Computed values

| Compound | Space group | System | Functional | Remark | Result |
|---|---|---|---|---|---|
| argutite (GeO2) | - | Pt replacing Ge, total magnetization (μB): 1 for q = +1, 0 for q = 0 | DFT-r2SCAN | from an extrapolated curve; such barriers missed their lab check, and real ones can be far lower | Marcus capture barrier (electron capture at charge +1) 1.57 eV; classical capture barrier from the configuration-coordinate curves (hole capture at charge 0) 0.12 eV; Marcus capture barrier (hole capture at charge 0) 0.12 eV |
| gaseous GaCl3(NMe3) | - | name: trichloro(trimethylamine)gallium | binary-encounter-Bethe (BEB) theory on G0W0 levels//ωB97X-D3(BJ) | not checked against measurements | electron-impact ionization rate coefficient (Maxwellian electrons, kT = 2 eV) 4.2e-16 m³/s; electron-impact ionization rate coefficient (Maxwellian electrons, kT = 3 eV) 4.1e-15 m³/s; electron-impact ionization rate coefficient (Maxwellian electrons, kT = 5 eV) 2.9e-14 m³/s; electron-impact ionization rate coefficient (Maxwellian electrons, kT = 10 eV) 1.6e-13 m³/s |
| HfO2(001) (monoclinic, clean surface) | - | Cl atom (bonded to Hf) of intact adsorbed HfCl4, areal coverage of 0.95 per square nanometer | PBEsol ΔSCF on r2SCAN+rVV10 geometries | its lab check passed, but had no case like this; the surface is metastable, as it has a lower form; partly dissociated, with a bond stretched by over 18%; a bond of the surface opens | core-level Cl 2p3/2 binding energy (from the vacuum level of the adsorbate-free surface, calibrated to one measured line) 203.80 eV |
| amorphous oxide of Ga and Zn in the atomic ratio 5:1 | - | 102 O atoms, quenched, defect-free, sample ID 3 | DFT-r2SCAN | such values missed their lab check; a learned potential made the glass | mean size of the quadrupole coupling C_Q of ¹⁷O (over all) 4.89 MHz; mean size of the quadrupole coupling C_Q of ¹⁷O (over the 3 bonded to 2 metals) 5.09 MHz; mean size of the quadrupole coupling C_Q of ¹⁷O (over the 84 bonded to 3 metals) 5.20 MHz; mean size of the quadrupole coupling C_Q of ¹⁷O (over the 15 bonded to 4 metals) 3.10 MHz |
| orthorhombic TiSi2 | Cmcm | neutral Si vacancy, Δμ_i ≤ 0 and vacancy E_f ≥ 0 as the only bounds on the rich limits, no limits from other compounds | PBEsol on r2SCAN geometries | not checked against measurements | formation energy (Ti-rich) 0.14 eV; formation energy (Si-rich) 1.14 eV |
| LaF3(0001) surface | - | ligand transfer F* + NbCl5 → Cl* + NbFCl4, which hands Cl to a top La atom (originally bonded to 9 F), 1.33 nm² slab cell | transition-state theory on rev-vdW-DF2//r2SCAN+rVV10 | r2SCAN+rVV10 missed its lab check on barriers; a higher saddle may lie on the way; a lower path may exist; the products lie above the transition state | log10 of the rate of crossing the barrier in s⁻¹ (from the gas at 1 Torr, per free site, 350 °C) 2.4; log10 of the rate constant of crossing the barrier in s⁻¹ (from the adsorbed state, 150 °C) 0.5; log10 of the rate constant of crossing the barrier in s⁻¹ (from the adsorbed state, 250 °C) 2.6; log10 of the rate constant of crossing the barrier in s⁻¹ (from the adsorbed state, 350 °C) 4.1 |
| reaction Ru(CH3)Cp(CO)2* → Ru(CH3)Cp(CO)* + CO* on Ru(0001) precovered with 10.1 O per nm² | - | slab cell with a surface area of 1.59 nm² | harmonic transition-state theory on RPBE//rev-vdW-DF2 | may be too fast, as any rise to the separated fragments isn't counted; the reactant is unbound in this method, so this means little | log10 of the forward rate constant in s⁻¹ (200 °C) 11.2; log10 of the forward rate constant in s⁻¹ (300 °C) 11.6; log10 of the forward rate constant in s⁻¹ (400 °C) 11.9 |
| one Pb atom on a free-standing 1H-WSe2 sheet missing one complete WSe_6 trigonal prism | - | at the relaxed adatom position | r2SCAN+rVV10 | - | Bader charge of Pb -0.14 e; Hirshfeld moment of Pb 0.02 μB; net spin moment 2 μB; shortest Pb-W distance 3.09 Å |
| B1 MgO | - | Co replacing Mg, charge +2, spin 1/2, about D3d symmetry, nucleus: Mg with 6 O at 2.07 to 2.13 Å, 2.99 Å from the atom with the most spin, mean of 12 alike | DFT-HSE06 | the isotropic part lacks core polarization | principal ²⁵Mg hyperfine value (smallest in size) -0.36 MHz; principal ²⁵Mg hyperfine value (middle in size) -0.40 MHz; principal ²⁵Mg hyperfine value (largest in size) -1.10 MHz |
| polar orthorhombic (Pca21) HfO2 with Er on 6.25% of the cation sites and compensating vacancies on 1.56% of the O sites | - | (001) film at -2% biaxial strain, one quasi-random Hf30Er2O63 cell, uniform polarization reversal through the tetragonal structure | HSE06 on r2SCAN+rVV10 geometries | 4f levels left out | calculated band gap (at the transition state) 5.5 eV |
| the aqueous oxidation of the Si-Si bond of SiF2-Si on an edge of a ten-atom cage cut from silicon and capped with H, as on a (100) face (a cluster model of silicon) by H2O2 with NH3 | - | 3 further explicit waters, etchant at 1 mol/L, its parts already together, multistep oxidation | ωB97M-V/C-PCM//B3LYP-D4 | this method missed its lab check | Gibbs energy barrier at 25 °C (largest rise from the reactants or any minimum reached first) 37.3 kJ/mol; log10 of the Eyring rate per bond in s⁻¹ (25 °C, 1 mol/L of preassociated etchant) 6.3 |
| (2×1)-reconstructed Si(100) carrying one Cl on every dimer atom | - | etch step (*Ge)2(*SiCl)SiCl + Cl(g) → (*Ge)(*SiCl)SiCl2 + *Ge• (Cl• breaking the Si-Ge back bond, from the Si side; Ge in place of two of the site's Si neighbours), 1.18 nm² slab cell | RPBE//r2SCAN+rVV10 | not checked against measurements; its electronic state is in doubt; without the halogen atom's spin-orbit coupling | reaction energy (from the separated reactants to the product) -0.90 eV |
| amorphous 2:3:1 indium-gallium-zinc oxide | - | O atom (neighbours Ga at 1.96 Å (which has 4 O), In at 2.22 Å (5 O), In at 2.27 Å (5 O), In at 2.30 Å (6 O); 2.42 Å from the defect) at an O vacancy (charge +2; the missing O was bonded to 4 In; nearest metals In at 2.2 Å, In at 2.4 Å, In at 2.6 Å, Ga at 2.7 Å and In at 2.8 Å) | LAK on r2SCAN geometries | such values missed their lab check; a learned potential made the glass | quadrupole coupling C_Q of ¹⁷O 3.06 MHz; field-gradient asymmetry η 0.62 |
| monoclinic ZrO2(-111) hydroxylated to 4.5 bridged OH groups/nm² | - | Se atom (in HSe; bonded to H, and to Zr of the surface; accepting 2 H bonds from O) of reacted H2Se (split into HSe (on Zr) and H (on O)), areal coverage of 0.75 per square nanometer | PBEsol ΔSCF on r2SCAN+rVV10 geometries | not checked against measurements; other products may be lower | core-level Se 3d5/2 binding-energy shift (relative to Se bonded to 2 H in gaseous H2Se) -3.54 eV |
| parallel-aligned 2L GaS under interlayer sliding from AbbA-BccB to AbbA-CaaC stacking | - | vertical pressure P_z = 2 GPa, site labels in bottom-up order, uppercase anions | DFT (LDA) | the same calculation in r2SCAN+rVV10 missed its lab check | width of a shear domain wall (Frenkel-Kontorova model) 2.89 nm |
| single Mn atom adsorbed on W(211) | - | - | transition-state theory on r2SCAN+rVV10 with PBEsol's prefactor | this method missed its lab check on barriers; the slab's magnetism may be an artefact; the prefactor is assumed, and may be tenfold off | rate per path of exchange with a surface atom (25 °C) 6.1e-28 s⁻¹; rate per path of exchange with a surface atom (100 °C) 5.9e-20 s⁻¹; rate per path of exchange with a surface atom (250 °C) 7.6e-11 s⁻¹; rate per path of exchange with a surface atom (400 °C) 8.6e-06 s⁻¹ |
| reaction AlCl* → Al* + Cl* on Al/Rh-terminated RhAl(110) precovered with 8.9 O per nm² | - | slab cell with a surface area of 1.01 nm² | optB88-vdW//rev-vdW-DF2 | this method puts whole depositions too far uphill; the surface itself rearranges; the layer rearranges into a higher form than its reference, and a lower one may exist; may include a further rebuilding of the surface | reaction energy (each species adsorbed separately) 0.57 eV |
| amorphous SiBCN with 8% H (modelled as Si28B24N54C8H10) | - | reaction Si-N + HBr → Si-Br + H-N of one molecule with one Si-N bond, at the bond with the lowest transition state found | r2SCAN+rVV10 | barely checked against measurements; the glass is a bond-switching model; this glass's gap and easiest reactions may be those of defects; probably about 0.2 eV too low, to judge by coupled cluster on molecules; the molecule may have easier ways to react; the attacked bond doesn't fully break | activation barrier (from the molecule's lowest state beside the bond) 0.17 eV |
| gaseous InMe3(PH3) | - | name: trimethyl(phosphine)indium | G0W0@ωB97X-D3(BJ)//ωB97X-D3(BJ) | - | binding energy of occupied level 1 (counted from the highest, with levels of like energy grouped) 8.8 eV |
| perovskite-phase SrZrO3 with In occupying 1 of the Zr sites and F occupying 1 of the O sites in 8 formula units | - | lowest-energy configuration found, zero stress, space group P1 | DFT-PBEsol | not checked against measurements | calculated band gap 3.6 eV |
| vitreous SnO2 | - | reaction Sn-O + HCl → Sn-Cl + H-O of one molecule with one Sn-O bond, single typical site: bond length 2.07 Å, Sn under attack with 5 O neighbors, departing O with 3 Sn neighbors and angles to the bond of 113° and 128° | r2SCAN on r2SCAN+rVV10 geometries | the same calculation in r2SCAN+rVV10 missed its lab check on reaction energies; a learned potential made the glass; other bonds change too; the search is unsure in glasses with a metal; the molecule falls apart with no barrier; the attacked bond doesn't fully break; includes a lasting rearrangement of the glass | reaction energy (from the free gas and the empty glass, negative if favourable) 2.83 eV |
| 4H-SiC | - | Si self-interstitial, 4H polytype, charge +1, spin 1/2, about C1 symmetry, nucleus: Si with 4 C at 1.82 to 2.03 Å and 1 Si at 2.35 Å, 3.43 Å from the atom with the most spin | DFT-HSE06 | this charge is never the stable one; probably depends on the cell's size; sensitive to the k-mesh; rough, as it's sensitive to the k-mesh; the isotropic part lacks core polarization | principal ²⁹Si hyperfine value (smallest in size) -33.2 MHz; principal ²⁹Si hyperfine value (middle in size) -34.3 MHz; principal ²⁹Si hyperfine value (largest in size) -51.1 MHz |
| As DB [one Al, one Ga, one In back-bonded] near the Al2O3/As-terminated In0.5Ga0.5As(001) interface | - | 1.1 Å into the In0.5Ga0.5As from interface 1, the upper As-terminated (001) face of In0.5Ga0.5As against Al2O3, total charge 0, reaction: among the atoms of As-H + HF, a step that breaks As-H, Al-O and F-H and forms As-As, O-Al, O-Al, Al-O, Al-O and H-H | DFT-r2SCAN | one path at one site in one model; a more direct path may be much lower; an end point may not be fully relaxed; may include a change elsewhere in the stack; not checked against measurements | energy of the transition state relative to the neutral passivated site alone and HF in the gas 0.22 eV |
| amorphous oxide of In and Ga in the atomic ratio 2:1 | - | In atom (bonded to 6 O at 2.14 to 2.43 Å), quenched, defect-free, sample ID 3 | DFT-r2SCAN | such values missed their lab check, which had only other elements; a learned potential made the glass | quadrupole coupling C_Q of ¹¹⁵In 164 MHz; field-gradient asymmetry η 0.63 |
| reaction TaI5* + Si* -> TaI4* + SiI* on silicon-terminated TaSi2(10-12) precovered with 11.8 Si/nm² | - | slab cell with a surface area of 1.53 nm² | optB88-vdW//rev-vdW-DF2 | the same calculation in rev-vdW-DF2 missed its lab check on clean surfaces' barriers; an adsorbed state may be short-lived; the surface itself rearranges; the barrier may be too high, as the path starts above the reactants' lowest state | activation barrier from the separately adsorbed reactants 0.84 eV |
| gaseous PbCl2 | - | name: lead dichloride | binary-encounter-Bethe (BEB) theory on G0W0 levels//ωB97X-D3(BJ) | not checked against measurements; too low, as an outer core shell is left out | electron energy at the peak of the ionization cross section 60 eV |
| surface reaction MoBr4* + SiH3* → MoBr3* + SiH3Br* on the Si-terminated (10-11) surface of hexagonal MoSi2 | - | - | RPBE//rev-vdW-DF2 | this method puts whole depositions too far uphill; the surface itself rearranges | reaction energy (each species adsorbed separately) 0.13 eV |
| sapphire (Al2O3) | - | Mo replacing Al, charge +2, spin 1/2, about C1 symmetry, nucleus: Mo with 6 O at 1.81 to 2.02 Å, part of the defect and with the most spin | DD-PBE0 on HSE06 geometries | not checked against measurements | quadrupole coupling eQVzz/h of ⁹⁵Mo -7.06 MHz |
| vitreous Al2SiO5 | - | reaction Si-O + H2 → Si-H + H-O of one molecule with one Si-O bond, local environment of one typical 1.62 Å bond: 5 O around the attacked Si, 1 Si and 2 Al around the leaving O, whose remaining bonds make 93° and 132° with that bond | PBE0-D3(BJ) on r2SCAN+rVV10 geometries | the same calculation in r2SCAN+rVV10 missed its lab check on reaction energies; a learned potential made the glass; other bonds change too; the search is unsure in glasses with a metal; the attacked bond doesn't fully break | reaction energy (from the free gas and the empty glass, negative if favourable) 1.49 eV |
| Ni(PF3)4 adsorbed on the (10-11) facet of Ni2Al3 with Al as the terminating layer | - | - | rev-vdW-DF2 | this method missed its lab check on binding energies | harmonic free energy of adsorption at 10 Pa (200 °C) 0.80 eV; harmonic free energy of adsorption at 10 Pa (300 °C) 1.06 eV; harmonic free energy of adsorption at 10 Pa (400 °C) 1.32 eV |
| a shorted capacitor of polar (Pca21) Hf0.5Zr0.5O2 (111) between Pt(111) electrodes | - | 6 cation planes thick, ordered alloy, fcc Pt strained to fit the film, abrupt single-domain model, polarization counted from cubic fluorite, with 1/2 O added for each outermost cation at its top interface, polarized toward the top interface | TASK on r2SCAN+rVV10 geometries | not checked against measurements; an electrode reconstructed; the film became distorted at an interface; an electrode reconstructed in the reference capacitor | shift of the top interface's electron barrier from the stoichiometric interface's 1.34 eV |
| amorphous In-Zn oxide (In:Zn = 2:1) | - | O atom (bonded to 3 In at 2.06 to 2.15 Å), defect-free, quenched sample 7 | HSE06 on r2SCAN geometries | such values missed their lab check; a learned potential made the glass | quadrupole coupling C_Q of ¹⁷O 4.29 MHz |